Calculated properties

HSE06 on r2SCAN geometries run on amorphous InGaZnO4 (cooled at 270 K/ps), O atom (neighbours Zn at 2.03 Å (which has 5 O), In at 2.05 Å (6 O), In at 2.14 Å (4 O); 3.57 Å from the defect) at an O vacancy holding one H (charge -1; as H on metal; the missing O was bonded to 1 In, 1 Ga and 1 Zn; nearest metals Zn at 1.6 Å, In at 2.0 Å, Ga at 2.5 Å, Zn at 3.1 Å and Zn at 3.5 Å) (remark: such values missed their lab check; a learned potential made the glass; it may ionize in a larger cell; metals trap two of the electrons, and in HSE06 such forms are almost never as stable as charge +1; includes a lasting rearrangement of the glass) finished: ¹⁷O C_Q = 5.52 MHz, asymmetry parameter η of the electric field gradient tensor = 0.06